Simulation summary

compound	symmetry	system	method	remark	result
I-42d ZnSnP2(100) on F-43m InP(100), fit 2	-	-	DFT-HSE06	not checked against measurements	valence-band offset (film minus the substrate) 0.13 eV
glassy Sc$_{40}$O$_{60}$	-	Cu$_{i}$	DFT-HSE06	this method failed its lab check; a learned potential made the glass	CTL standard deviation across sites, (+3/+2), relative to E$_{VBM}$ 0.55 eV; CTL standard deviation across sites, (+3/+1), relative to E$_{VBM}$ 0.27 eV
chalcopyrite silver gallium diselenide	-	Ga$_{i}$, in the growth that favours it most	r²SCAN+rVV10 with HSE06 band edges	further charges may be stable	formation energy (charge +3, Fermi level at VBM) 0.68 eV; formation energy (charge +2, Fermi level at VBM) 1.34 eV; formation energy (charge +1, Fermi level at VBM) 1.40 eV
LiBa$_2$ReN$_4$	P2$_1$/m, no. 11	Ba$_{Li}$, in the growth that favours it most	r²SCAN with HSE06 band edges	further charges may be stable	formation energy (charge +1, Fermi level at VBM) -1.07 eV; formation energy (charge 0, Fermi level at VBM) 1.70 eV
Ba3MgIr2O9	P63/mmc	-	DFT-r2SCAN	-	abs(m$_{spin}$) on Ir (SOC) 0.35 Bohr magnetons
CuHgZnF6	C2/c	-	r²SCAN+U	-	principal component of the electric field gradient at the mercury site -22.4 ×10²¹ V/m²; Hg quadrupolar asymmetry parameter η$_Q$ 0.13
rhombohedral lanthanum aluminum oxide	R$\bar{3}$c, no. 167	Hf$_{Al}$-Hf$_{Al}$ associate	DFT-r2SCAN	the host may rearrange around Hf_Al–Hf_Al(0)	(0/2+) level relative to the valence band maximum 4.08 eV
Mg2AuGe	Pmmn	197Au Mössbauer spectrum	DFT-r2SCAN	-	Au Mössbauer ΔE$_Q$ 0.09 mm/s; principal component of the electric field gradient at the gold site 0.84 ×10²¹ V/m²; Au quadrupolar asymmetry parameter η$_Q$ 0.07